Computed values

With optB88-vdW//rev-vdW-DF2, we obtain for SiH2I2_ad on the mixed Co–Si termination of CoSi(100) already covered by Si adatoms at an areal density of 13.7 nm⁻² (in-plane cell area 1.17 nm²) (remark: the same calculation in rev-vdW-DF2 missed its lab check on clean surfaces) an energy of adsorption (negative = exothermic) of -0.71 eV. Calculations on the Te_P defect in gallium monophosphide (GaP) (charge +1, atom: Ga with 3 P at 2.33 Å and 1 Te at 2.64 Å, 2.6 Å from the defect) with r2SCAN ΔSCF (remark: such values missed their lab check, which had only other elements; one k-point can split like atoms by about 0.3 eV) yield a binding-energy shift of the Ga 2p photoemission peak from its position in the defect-free material of 0.52 eV, an initial-state contribution to the Ga 2p core-level shift relative to the perfect crystal of 0.54 eV and a screening contribution to the Ga 2p binding-energy shift with respect to the pristine crystal of -0.02 eV.